{"compound": "Ti3S4Te2", "space_group": "C2/m", "method": "rVV10", "lowest ω_opt(Γ) (< 0 if imaginary) [1/cm]": 69.88}
{"compound": "LaIrCu", "space_group": "Imma", "method": "HSE06", "lowest ω_opt(Γ) (< 0 if imaginary) [1/cm]": 65.40}
{"compound": "monoclinic CrF₅", "space_group": "C2/m", "system": "using the MoF₅ cell parameters", "method": "HSE06+D3(BJ)", "net magnetic moment μ [μB/atom]": 0.17}
{"compound": "rhombohedral Sb₄Te₂S", "space_group": "R3̄m", "method": "r2SCAN+D3(BJ)", "G_Hill [GPa]": 19.92, "polycrystalline Young's modulus (Hill) [GPa]": 49.20, "C11 [GPa]": 88.09, "C12 [GPa]": 23.57, "C13 [GPa]": 22.26, "C33 [GPa]": 24.51}
{"compound": "tetragonal ordered Ba₀.₅Sr₀.₅Cl₂", "space_group": "P4/mmm", "system": "+2.4% equibiaxial strain in (110), other strain components zero", "method": "HSE06", "effective mass of electrons [m₀]": 0.45}
{"compound": "orthorhombic Zr₂Cu₃AgSi₄", "space_group": "C222", "method": "HLE17", "near-Fermi-level density of states (DOS, window half-width ≈ 0.2 eV) [states/eV per atom]": 0.271}
{"compound": "monoclinic Nb₂NiBi", "space_group": "P2₁/m", "method": "PBEsol+DMFT", "long-time d-shell moment in the paramagnet (maximum over sites) [μ_B]": 0.122, "instantaneous d-shell moment (maximum over sites) [μ_B]": 1.746, "mass enhancement m*/m": 1.224}
{"compound": "CsMgBiCl6", "space_group": "P312", "system": "at 3 GPa", "method": "N12", "V/N [Å³/atom]": 29.3}